Cd-substituted GaAlAs2 (P-4m2, 6.25% of Ga atoms replaced, dopant density 6.8×10²⁰ cm⁻³), ordered alloy phase, periodic dopants in the neutral charge state, undoped r2SCAN lattice vectors, spin-orbit effects omitted by r²SCAN (remark: not checked against measurements) => cell volume times rms matrix element of the dopant potential between valence states separated by 0.55 Å⁻¹ and lying 0.21 eV from the band edge 18 eV Å³
AlP (F-43m) with C replacing 1.56% of the P atoms (3.8×10²⁰ cm⁻³), neutral dopants in a periodic supercell, undoped r2SCAN lattice parameters, without SOC by LAK on r²SCAN geometries (remark: the same calculation in HSE06 missed its lab check) => calculated ΔE_g on doping (host-like band edges) -0.011 eV
amorphous In-Ga-Zn-O (In:Ga:Zn = 3:1:1), metal with a share of the trapped electrons at interstitial H (charge -1; with two electrons trapped on metals) by r²SCAN ΔSCF (remark: not checked against measurements; a learned potential made the glass; without the cell's charged background, about 0.2 eV higher per unit of positive charge; most sites may ionize in a larger cell; some sites aren't minima in HSE06; some sites include a lasting rearrangement of the glass; most sites are probably less stable than at charge +1) => Zn 2p core-level shift (CLS) averaged over 8 Zn sites and referenced to the mean Zn binding energy in the defect-free film -0.01 eV, min. ΔBE(Zn 2p) (8 Zn sites, vs. mean Zn BE of the defect-free film) -0.34 eV, E_b(Zn 2p, highest of 8 Zn sites) − E_b(Zn 2p, defect-free film mean) 0.27 eV
CoSi2 (space group Fm-3m), cleavage through a sheet of Re on Co sites in the (111) plane, C1 fluorite type, Re density 2.05 nm⁻² (1/4 planar primitive cells), cell kept neutral, split between atomic planes 1.53 Å apart, Si as the outermost layer on each side by RPBE on rescaled r²SCAN geometries (remark: not checked against measurements) => change in relaxed work of separation per Re atom (bulk-to-surface segregation energy, negative if embrittling) -0.52 eV, relative change in relaxed work of separation with respect to the pure crystal -6.3 %, relaxed work of separation W_sep (both surfaces combined) 2.46 J m-2